Crystal; Theory; Remark; Valence offset (film less substrate) [eV]; Conduction offset (film less substrate) [eV]
film of P4/nmm LaCuOSe(102) on Pnnm In4Se3(010); r2SCAN+rVV10 with HSE06 band edges; -; -0.31; 1.69
I-42d CuGaS2(110) on F-43m CuCl(110); r2SCAN+rVV10 with HSE06 band edges; this method missed its lab check; -0.03; -0.21